## otherwise clean Si(001)-2×1, with one Ge atom in the nearest like top site that isn't bonded to the site, reaction SiH2Cl* → SiHCl* + H* (decomposition of an adsorbed fragment; the group's H moves to a surface Si atom that is three or more bonds from its site, and its Si atom bonds to a surface Ge atom that is two bonds from its site) at the two atoms of one dimer (Si-SiH2Cl and Si-Cl), 2.36 nm² cell
transition-state theory on HSE06-D3(BJ)//r2SCAN+rVV10 results
remark: r2SCAN+rVV10 missed its lab check on barriers; a bare dimer is flat rather than buckled in some state; a spin crossing wasn't calculated; a structure isn't fully relaxed; the reference surface relaxed to a lower form
base-10 logarithm of the barrier-crossing rate constant in s⁻¹ at 400 °C: 5.0
base-10 logarithm of the barrier-crossing rate constant in s⁻¹ at 600 °C: 6.8
base-10 logarithm of the barrier-crossing rate constant in s⁻¹ at 800 °C: 8.0
base-10 logarithm of the barrier-crossing rate constant in s⁻¹ at 1000 °C: 8.8

## β-Si3N4(0001) surface with 6.0 NH2 and 6.0 NH groups per nm², etch step (*N)2(*NH)Si(NH2) + HF(g) + H2O(g) → (*N)2SiF(NH2)···*NH2 + H2O(g) (HF adding across the Si-N back bond (to *NH), with H2O as the proton's relay), 1.50 nm² cell
transition-state theory on rev-vdW-DF2//r2SCAN+rVV10 results
remark: r2SCAN+rVV10 missed its lab check on barriers; a lower path may exist; the products lie above the transition state
log10 of the rate coefficient in s⁻¹ for crossing the activation barrier from the adsorbed state, 25 °C: -10.2
log10 of the rate coefficient in s⁻¹ for crossing the activation barrier from the adsorbed state, 250 °C: -0.6
log10 of the rate coefficient in s⁻¹ for crossing the activation barrier from the adsorbed state, 600 °C: 4.5